KRbAuBr3F (Pm)
functional: r2SCAN meta-GGA
lowest optical-branch frequency at the BZ center (negative for an imaginary mode): 45.70 cm⁻¹

LaBa3 (P-6m2, hexagonal)
functional: DFT (PBEsol)
lowest optical-branch frequency at the BZ center (negative for an imaginary mode): 23.21 cm⁻¹
basal-plane ρe-ph at 300 K: 87.25 uOhm cm
ρph(300 K) along c: 89.32 uOhm cm
e-ph coupling constant: 0.478
mean free path le of conduction electrons at 300 K: 3.184 nm

chalcostibite copper antimony disulfide, +3% uniaxial strain along [100]
functional: HSE06 hybrid DFT
calculated min. direct gap: 1.608 eV
experiment: unstrained CuSbS2 (Pnma): smallest direct gap = 1.6 eV (300 K, optical absorption)

PbCd4S4Se (R3m, rhombohedral)
functional: r2SCAN0+SOC
calculated min. direct gap: 2.559 eV

Cd2BeSeTe2 (P3m1)
functional: revTPSS
volume: 28.7 Å³ per atom

Al2In2NP3 (Cm)
functional: PBE0
calculated band gap Eg: 1.39 eV

ZrTiGe (I4/mmm, tetragonal)
functional: DFT (PBEsol)
volume: 17.8 Å³ per atom

HgPbSTe (Pmm2, orthorhombic)
functional: r2SCAN+SOC
heat of formation: -0.24 eV per atom

aluminum arsenate (AlAsO4) (Cmcm, orthorhombic)
functional: SevenNet-l3i5 (machine-learned potential)
remark: without LO-TO splitting
highest phonon wavenumber at q = 0 (without LO–TO splitting): 891 cm⁻¹

zinc silicon nitride (ZnSiN2) (R-3m, rhombohedral), +1% uniaxial strain along [0001]
functional: DFT (PBEsol)
volume: 8.6 Å³ per atom

HgBa2SOBr2 (Cm, monoclinic)
functional: r2SCAN+D3(BJ)
remark: doubtful: it includes the strain energy of another functional's geometry
heat of formation: -2.06 eV per atom

PbGe7 (P-4m2, tetragonal)
functional: optB86b-vdW
remark: without LO-TO splitting
highest phonon wavenumber at q = 0 (without LO–TO splitting): 257 cm⁻¹